Simulation summary

formula; symmetry; case; functional; remark; result
monoclinic PdSiS2Se; C2/m, #12; -; HSE03; -; "calculated largest gap near E_F 1.971 eV; calculated energy of the lowest unoccupied state relative to the highest occupied state 1.971 eV"
cubic ZrNi4Cu intermetallic; F-43m, #216; Fe_Ni, 1 out of 16; HSE12; -; "density of states within about 0.4 eV of the Fermi energy 0.297 states/eV per atom; spin polarisation near the Fermi level 9.06 %; total magnetic moment per cell 8.327 Bohr magnetons; largest on-site spin moment 3.335 Bohr magnetons"
trigonal BaInCrF6 (barium indium chromium fluoride); P3m1, #156; neutral In_i, cell size N_atoms = 54; DFT-PBEsol; -; "total magnetic moment per cell 19 Bohr magnetons; largest on-site spin moment 2.963 Bohr magnetons"
monoclinic FeRhS4 (iron rhodium sulfide); P2_1/c, #14; (010) face, film thickness 5.5 Å; DFT-HSE06; doubtful: it includes the strain energy of another functional's geometry; γ_surf 0.62 J/m^2
orthorhombic Ti2VSi3 (titanium vanadium silicide); Amm2, #38; -; DFT-r2SCAN; -; density of states within about 0.4 eV of the Fermi energy 0.594 states/eV per atom
tetragonal Nb2IrSi2 (niobium iridium silicide); P4/mbm, #127; -; DFT (LDA); doubtful: it includes the strain energy of another functional's geometry; E_form -0.70 eV atom⁻¹
rock-salt CaO; Fm-3m; Pd substituting for Ca, 1 in 16; PBEsol+SOC; -; "total magnetic moment per cell 1.989 Bohr magnetons; largest on-site spin moment 1.157 Bohr magnetons; maximum on-site orbital magnetic moment (absolute value) 0.202 Bohr magnetons"
MnGaAlO4; Cmcm; neutral Ga-on-Mn antisite, 28-atom cell; PBEsol+DMFT; not the ground state; "largest local d moment surviving at long times in the paramagnet 4.867 Bohr magnetons; max. instantaneous d moment 4.880 Bohr magnetons"